Calculated properties

1. diamond cubic Si, pair made of a substitutional Sn dopant and Co at an interstitial site: HSE06 (remark: shallow levels aren't counted) only stable charge 1 e
2. strontium sulfoapatite (Sr10(PO4)6S), (01-11)-oriented surface, terminated by O over Sr and O, from the bulk band edges: r2SCAN electron affinity 0.7 eV